Crystal & Space group & System & Method & CBM effective mass [mₑ] \\
\hline
ordered AlP$_{0.125}$As$_{0.375}$Sb$_{0.5}$ & C2, monoclinic & +1.5% uniaxial strain along [010] & optB88-vdW & 0.34 \\
C8H18N2Se4 & C2/m & - & r2SCAN+D3(BJ) & 1.43 \\